Calculated properties

RPBE//rev-vdW-DF2 gives the reaction AlH(CH3)2Br* → Al(CH3)2Br* + H* on Al-terminated Al3Ti(110) (remark: this method puts whole depositions too far uphill; an adsorbate has partly split) an energy of reaction with all species adsorbed separately of 0.08 eV.
DLPNO-CCSD(T)/CBS//B3LYP-D4 plus ωB97M-V/SMD solvation predicts that the aqueous reaction HF + H10Si5 (SMILES [SiH2]1[SiH2][SiH2][SiH2][SiH2]1) → SiH2F(SiH2SiH2SiH2SiH3) (undissociated molecules at 1 mol/L in pure water, no explicit solvent) (remark: checked against only a few measurements; the continuum hydrates HF too weakly) has a G(products) − G(reactants) at 25 °C of -76.9 kJ/mol.